FeSbO<sub>2</sub>F<sub>2</sub> in C2/c, start: HSE06
functional: spin-polarised G0W0@HSE06 (with r2SCAN+U's spin-orbit coupling added)
HSE06+G0W0 band gap with spin-orbit coupling: 3.72 eV
conduction-band-edge exchange splitting ΔE<sub>ex</sub> (G₀W₀/HSE06 + SOC): 0.00 eV
separation between the CBM and the lowest empty d state in spin-orbit-corrected one-shot GW starting from HSE06: 0.00 eV

titanium vanadium oxide (TiV<sub>2</sub>O<sub>4</sub>) in Imma, start: HSE06
functional: spin-polarised G0W0@HSE06 (with PBEsol+U's spin-orbit coupling added)
HSE06+G0W0 band gap with spin-orbit coupling: 2.01 eV
conduction-band-edge exchange splitting ΔE<sub>ex</sub> (G₀W₀/HSE06 + SOC): 0.09 eV
separation between the CBM and the lowest empty d state in spin-orbit-corrected one-shot GW starting from HSE06: 0.00 eV

strontium copper fluoride (Sr<sub>2</sub>CuF<sub>6</sub>) in Cmce, start: HSE06
functional: spin-polarised G0W0@HSE06 (with r2SCAN+U's spin-orbit coupling added)
HSE06+G0W0 band gap with spin-orbit coupling: 6.68 eV
conduction-band-edge exchange splitting ΔE<sub>ex</sub> (G₀W₀/HSE06 + SOC): 1.55 eV
separation between the CBM and the lowest empty d state in spin-orbit-corrected one-shot GW starting from HSE06: 0.00 eV

V3MoO6 in R-3, start: HSE06
functional: spin-polarised G0W0@HSE06 (with PBEsol+U's spin-orbit coupling added)
HSE06+G0W0 band gap with spin-orbit coupling: 1.84 eV
conduction-band-edge exchange splitting ΔE<sub>ex</sub> (G₀W₀/HSE06 + SOC): 0.00 eV
separation between the CBM and the lowest empty d state in spin-orbit-corrected one-shot GW starting from HSE06: 0.00 eV

magnesium vanadium oxide (Mg<sub>4</sub>VO<sub>5</sub>) in I4/mmm, start: HSE06
functional: spin-polarised G0W0@HSE06 (with r2SCAN+U's spin-orbit coupling added)
HSE06+G0W0 band gap with spin-orbit coupling: 3.46 eV
conduction-band-edge exchange splitting ΔE<sub>ex</sub> (G₀W₀/HSE06 + SOC): 0.00 eV
separation between the CBM and the lowest empty d state in spin-orbit-corrected one-shot GW starting from HSE06: 1.10 eV

magnesium nickel oxide (Mg<sub>3</sub>NiO<sub>4</sub>) in R-3m, start: HSE06
functional: spin-polarised G0W0@HSE06 (with r2SCAN+U's spin-orbit coupling added)
HSE06+G0W0 band gap with spin-orbit coupling: 6.59 eV
conduction-band-edge exchange splitting ΔE<sub>ex</sub> (G₀W₀/HSE06 + SOC): 0.17 eV
separation between the CBM and the lowest empty d state in spin-orbit-corrected one-shot GW starting from HSE06: 0.29 eV